| compound | space group | system | theory | remark | mean outward relaxation of the nearest neighbours around the defect [Å] | maximum atomic displacement in the host lattice [Å] |
|---|---|---|---|---|---|---|
| ZrRuAu2 | P4/mmm | neutral Zr vacancy, 32-atom cell | DFT (r2SCAN) | - | -0.045 | 0.080 |
| Ti4MnAu3 intermetallic | P4/mmm, no. 123 | neutral gold-on-titanium antisite defect (13-fold site), 32-site supercell | DFT-PBEsol | - | 0.038 | 0.102 |
| EuAl2Ge2 (europium aluminum germanide) | P-3m1, no. 164 | neutral aluminum-on-germanium antisite defect, 30-site supercell | DFT-PBEsol | - | -0.006 | 0.038 |
| AlZnIr2Mn2Ti2 | P-4m2, no. 115 | neutral aluminum vacancy, 32-site supercell | DFT (r2SCAN) | doubtful | -0.196 | 0.429 |